Computed values

## BePbZnCdS4 in I-4
PET-OMat-S (machine-learned potential) results
remark: doubtful: the cell and its end members may not have kept one structure
mixing energy relative to BePbZn2S4 and BePbCd2S4 in the I-42m structure: -5.477 meV atom⁻¹